Q: What does LDA give for C1 Hf1 N4 Zr4 in R3̄m (+3% [0001] uniaxial strain)?
A: The electronic density of states near the Fermi level (within about 0.2 eV) is 0.290 states/eV per atom, the energy difference ΔE with respect to the unstrained lattice is 11.15 meV per atom and the σ (uniaxial, tension positive) is 10.49 GPa.